When tetragonal calcium tungsten nitride Ca₃W₂N₆ (No. 139) is calculated with PET-OMat-S (machine-learned potential), the lowest zone-centre optic mode frequency (negative when imaginary) is -102.7 cm-1. We ran PBEsol on Mg2Hf2Pd (I4/mmm) and found that its average DOS within approximately ±0.2 eV of the Fermi level is 0.917 states/eV per atom, its shear modulus (VRH average) is 26.95 GPa, its Hill Young's modulus E_H is 71.62 GPa, its elastic stiffness coefficient c11 is 95.38 GPa, its elastic stiffness coefficient c12 is 50.14 GPa and its elastic stiffness coefficient c13 is 61.42 GPa. We ran MACE-MPA-0 (machine-learned potential) on rhombohedral sodium lithium arsenide NaLi₂As (No. 160) and found that its elastic stiffness coefficient c44 is 8.25 GPa, its Poisson's ratio (Hill) is 0.243, its polycrystalline P-wave velocity is 4.754 km/s, its polycrystalline transverse sound velocity is 2.771 km/s and its elastic-constant Debye temperature T_D is 328.2 K. We ran r²SCAN0 on orthorhombic In₄PAs₃ (No. 25) and found that its calculated band gap E_g is 1.42 eV. We ran mBEEF on SrPt3Al2 (P6/mmm) and found that its calculated band gap E_g is 0.00 eV. We ran r²SCAN on tetragonal tantalum molybdenum nitride TaMoN (No. 129) and found that its phonon-limited basal-plane resistivity at room temperature is 8.997 micro-ohm cm, its phonon contribution to the c-axis resistivity at room temperature is 68.14 micro-ohm cm, its e-ph coupling constant is 0.419 and its electron mean free path at room temperature is 15.33 nm. We ran r²SCAN on monoclinic strontium hafnium zirconium oxide Sr₂HfZrO₆ (No. 6) and found that its CBM effective mass is 0.55 m_e. We ran LDA on tetragonal Bi₂Ag₂O₂SSe (No. 99) and found that its CBM effective mass is 0.17 m_e.